Within ωB97M-V/SMD//B3LYP-D4 with no outer waters, aqueous [Zr(NH3)(OH)2(H2O)5]²⁺ (dodecahedral, singlet) is found to have a HOMO energy of -10.899 eV, a LUMO energy (may be a diffuse state) of 0.357 eV, a continuum solvation energy of -957.7 kJ mol⁻¹ and a total dipole moment (COM origin) of 13.72 D. [SbF3(OH)3]− in water (oct., spin mult. 1) was studied in ωB97M-V/SMD//B3LYP-D4 with no outer waters, where its HOMO energy equals -11.370 eV, its LUMO energy (may be a diffuse state) equals 0.201 eV, its continuum solvation energy equals -271.0 kJ mol⁻¹ and its total dipole moment (COM origin) equals 5.93 D. [Ta(C2H2O3)(OH)3(H2O)](aq) (distorted octahedral, singlet, ligand bound by 1 alcohol O and 1 carboxyl O; ligand, in any protonation state: glycolate) was studied in ωB97M-V/SMD//B3LYP-D4 with no outer waters, where its HOMO energy equals -10.156 eV, its LUMO energy (may be a diffuse state) equals 0.698 eV, its continuum solvation energy equals -155.9 kJ mol⁻¹ and its μ equals 10.25 D. Within ωB97M-V/SMD//B3LYP-D4 with no outer waters, [Al(C6H4O2)(OH)(H2O)3](aq) (octahedral, singlet, ligand bound by 2 phenolic O; ligand, in any protonation state: catecholate) is found to have a HOMO energy of -7.442 eV, a LUMO energy (may be a diffuse state) of 0.542 eV, a continuum solvation energy of -158.0 kJ mol⁻¹ and a μ of 9.20 D. Within ωB97M-V/SMD//B3LYP-D4 with no outer waters, [Sn(HO2)2(OH)2(H2O)2](aq) (octahedral, singlet, ligand bound by 2 O, protonated at O ×2; ligand, in any protonation state: peroxide) is found to have a HOMO energy of -9.855 eV, a LUMO energy (may be a diffuse state) of 0.275 eV, a continuum solvation energy of -164.3 kJ mol⁻¹ and a μ of 9.81 D. Within ωB97M-V/SMD//B3LYP-D4 with no outer waters, [InCl3(OH)(H2O)2]− in water (singlet state, distorted octahedral geometry) is found to have a HOMO energy of -9.897 eV, a LUMO energy (may be a diffuse state) of 0.239 eV, a continuum solvation energy of -305.8 kJ mol⁻¹ and a total dipole moment (COM origin) of 12.94 D. Within ωB97M-V/SMD//B3LYP-D4 with no outer waters, aqueous [NbOF3(H2O)2] (distorted octahedral, singlet) is found to have a HOMO energy of -11.906 eV, a LUMO energy (may be a diffuse state) of 0.358 eV, a continuum solvation energy of -132.2 kJ mol⁻¹ and a μ of 12.58 D. Within ωB97M-V/SMD//B3LYP-D4 with no outer waters, [Ca(HO2)(OH)(H2O)5](aq) (distorted pentagonal bipyramidal, singlet, ligand bound by 1 OH, protonated at coordinated O; ligand, in any protonation state: peroxide) is found to have a HOMO energy of -9.096 eV, a LUMO energy (may be a diffuse state) of 0.528 eV, a continuum solvation energy of -228.8 kJ mol⁻¹ and a μ of 11.32 D. Within ωB97M-V/SMD//B3LYP-D4 with no outer waters, aqueous [Hf(CH3O3S)(OH)3(H2O)2] (distorted octahedral, singlet, ligand bound by 1 sulfuryl O; ligand, in any protonation state: methanesulfonate) is found to have a HOMO energy of -10.797 eV, a LUMO energy (may be a diffuse state) of 0.627 eV, a continuum solvation energy of -159.1 kJ mol⁻¹ and a μ of 7.38 D. [VCl2(H2O)4]⁺(aq) (S = 1 state in an octahedral environment) was studied in ωB97M-V/SMD//B3LYP-D4 with no outer waters, where its HOMO energy equals -9.858 eV, its LUMO energy (may be a diffuse state) equals -1.078 eV, its continuum solvation energy equals -355.7 kJ mol⁻¹ and its total dipole moment (COM origin) equals 2.94 D. Within ωB97M-V/SMD//B3LYP-D4 with no outer waters, [Cu(C2H5O7P2)(OH)(H2O)2]²⁻(aq) (square pyramidal, doublet, ligand bound by 2 phosphoryl O, protonated at alcohol O and phosphoryl O; ligand, in any protonation state: 1-hydroxyethane-1,1-diphosphonate) is found to have a HOMO energy of -9.344 eV, a LUMO energy (may be a diffuse state) of 0.136 eV, a continuum solvation energy of -831.0 kJ mol⁻¹ and a total dipole moment (COM origin) of 9.08 D. Within ωB97M-V/SMD//B3LYP-D4 with no outer waters, [Ru(C3H4N2)(OH)(H2O)4]⁺(aq) (octahedral, singlet, ligand bound by 1 ring N, protonated at ring N; ligand, in any protonation state: imidazole) is found to have a HOMO energy of -7.421 eV, a LUMO energy (may be a diffuse state) of 0.553 eV, a continuum solvation energy of -325.4 kJ mol⁻¹ and a total dipole moment (COM origin) of 9.45 D.